{"compound": "monoclinic ordered Sc0.25Ga0.25Al0.5N", "space_group": "Pm, monoclinic", "system": "H_{i} (q = 0), 32-atom supercell, +3% in-plane biaxial strain, (010)-oriented (hexagonal parent {11-20})", "method": "PBEsol", "maximum host-atom displacement Δr_max [Å]": 0.327}
{"compound": "InAl3C3", "space_group": "P-6m2", "system": "neutral Al interstitial, 28-atom cell", "method": "r2SCAN", "maximum host-atom displacement Δr_max [Å]": 0.241}
{"compound": "In2GeSiO7", "space_group": "Cm", "system": "neutral O vacancy (site 2 of 5), 33-atom cell", "method": "PBE", "maximum host-atom displacement Δr_max [Å]": 0.683}
{"compound": "orthorhombic ordered Si0.5Ge0.5", "space_group": "Imm2, orthorhombic", "system": "Li_{i} (q = 0), biaxially strained by -1.2% in the (110) plane, cell of 32 atoms", "method": "PBE", "maximum host-atom displacement Δr_max [Å]": 0.087}
{"compound": "tetragonal CuIr2S4", "space_group": "I4_1/amd, tetragonal", "system": "C_{i} (q = 0), 28 atoms per supercell", "method": "PBE", "maximum host-atom displacement Δr_max [Å]": 1.401}
{"compound": "rhombohedral lithium hexafluorobismuthate", "space_group": "R-3, rhombohedral", "system": "Li_{i} (q = 0), 32 atoms per supercell", "method": "PBE", "maximum host-atom displacement Δr_max [Å]": 0.246}
{"compound": "rhombohedral tin triphosphide", "space_group": "R-3m, rhombohedral", "system": "P_{i} (q = 0), 32 atoms per supercell", "method": "PBE", "maximum host-atom displacement Δr_max [Å]": 0.688}
{"compound": "trigonal In5GaN6", "space_group": "P3m1, trigonal", "system": "Ga_{i} (q = 0), 36 atoms per supercell", "method": "PBEsol", "maximum host-atom displacement Δr_max [Å]": 1.312}
{"compound": "hexagonal boron nitride", "space_group": "P-6m2, hexagonal", "system": "Li_{i} (q = 0), 48 atoms per supercell", "method": "rev-vdW-DF2", "maximum host-atom displacement Δr_max [Å]": 0.424}
{"compound": "γ-TiCu", "system": "V_{Ti} (q = 0), 32 atoms per supercell", "method": "PBE", "maximum host-atom displacement Δr_max [Å]": 0.232}
{"compound": "MgAgAs-type TiPtGe", "system": "Ti_{i} (q = 0), 48 atoms per supercell", "method": "PBEsol", "maximum host-atom displacement Δr_max [Å]": 0.102}
{"compound": "tetragonal CaCrF4", "space_group": "I4/mcm, tetragonal", "system": "V_{F} (q = 0), 24 atoms per supercell", "method": "r2SCAN", "maximum host-atom displacement Δr_max [Å]": 0.130}
{"compound": "orthorhombic InGaAlP3", "space_group": "Imm2, orthorhombic", "system": "Al_{i} (q = 0), 30 atoms per supercell", "method": "PBE", "maximum host-atom displacement Δr_max [Å]": 0.164}
{"compound": "Nb2CO", "space_group": "R-3m", "system": "neutral N interstitial, 28-atom cell", "method": "PBEsol", "maximum host-atom displacement Δr_max [Å]": 0.569}
{"compound": "monoclinic ordered In0.75Al0.25N", "space_group": "Pm, monoclinic", "system": "Ar_{i} (q = 0), 32 atoms per supercell", "method": "r2SCAN", "maximum host-atom displacement Δr_max [Å]": 1.563}
{"compound": "WMoS4", "space_group": "R3m", "system": "neutral Li interstitial, 24-atom cell", "method": "PBE+D3(BJ)", "maximum host-atom displacement Δr_max [Å]": 0.088}
{"compound": "cubic ordered In0.25Ga0.75Sb", "space_group": "P-43m, cubic", "system": "In_{i} (q = 0), 32 atoms per supercell", "method": "r2SCAN", "maximum host-atom displacement Δr_max [Å]": 2.652}
{"compound": "trigonal ordered In0.75Ga0.125Al0.125N", "space_group": "P3m1, trigonal", "system": "Ga_{i} (q = 0), 32 atoms per supercell", "method": "LDA", "maximum host-atom displacement Δr_max [Å]": 0.165}
{"compound": "tetragonal AgAl3", "space_group": "P4/mmm, tetragonal", "system": "C_{i} (q = 0), biaxially strained by -1% in the (001) plane, cell of 32 atoms", "method": "PBE", "maximum host-atom displacement Δr_max [Å]": 0.301}
{"compound": "tetragonal ordered Sn0.5Ge0.5O2", "space_group": "P-42_1m, tetragonal", "system": "H_{i} (q = 0), 24 atoms per supercell", "method": "PBEsol", "maximum host-atom displacement Δr_max [Å]": 0.354}
{"compound": "monoclinic ordered WGe0.75Si1.25", "space_group": "Cm, monoclinic", "system": "H_{i} (q = 0), 36 atoms per supercell", "method": "PBEsol", "maximum host-atom displacement Δr_max [Å]": 0.195}
{"compound": "hexagonal molybdenum mononitride", "space_group": "P6_3/mmc, hexagonal", "system": "O_{i} (q = 0), 32 atoms per supercell", "method": "PBE", "maximum host-atom displacement Δr_max [Å]": 0.510}
{"compound": "monoclinic BiSb3Se3Te3", "space_group": "Pm, monoclinic", "system": "Bi_{i} (q = 0), 40 atoms per supercell", "method": "PBE+D3(BJ)", "maximum host-atom displacement Δr_max [Å]": 2.400}
{"compound": "trigonal CV2", "space_group": "P-3m1, trigonal", "system": "O_{i} (q = 0), 27 atoms per supercell", "method": "PBEsol", "maximum host-atom displacement Δr_max [Å]": 2.151}
{"compound": "orthorhombic strontium orthoplumbate", "space_group": "Pbam, orthorhombic", "system": "V_{O} (q = 0) (next to 1 Pb), 28 atoms per supercell", "method": "PBEsol", "maximum host-atom displacement Δr_max [Å]": 0.169}
{"compound": "trigonal SnSi5C6", "space_group": "P3m1, trigonal", "system": "C_{i} (q = 0), 36 atoms per supercell", "method": "PBE", "maximum host-atom displacement Δr_max [Å]": 0.605}
{"compound": "trigonal CdZn5S6", "space_group": "P3m1, trigonal", "system": "Li_{i} (q = 0), 36 atoms per supercell", "method": "PBE", "maximum host-atom displacement Δr_max [Å]": 0.105}
{"compound": "rhombohedral ordered In1.5Al0.5O3", "space_group": "R3, rhombohedral", "system": "O_{i} (q = 0), 40 atoms per supercell", "method": "PBE", "maximum host-atom displacement Δr_max [Å]": 0.853}
{"compound": "ZrO2", "space_group": "P42/nmc", "system": "neutral O vacancy, 48-atom cell", "method": "PBEsol", "maximum host-atom displacement Δr_max [Å]": 0.146}
{"compound": "SnSi3", "space_group": "C2", "system": "neutral Sn interstitial, 32-atom cell", "method": "r2SCAN", "maximum host-atom displacement Δr_max [Å]": 3.093}
{"compound": "trigonal Ga3Al3N5P", "space_group": "P3m1, trigonal", "system": "N_{i} (q = 0), 36 atoms per supercell", "method": "r2SCAN", "maximum host-atom displacement Δr_max [Å]": 0.936}
{"compound": "rocksalt tin monophosphide", "system": "H_{i} (q = 0), 32 atoms per supercell", "method": "PBEsol", "maximum host-atom displacement Δr_max [Å]": 0.296}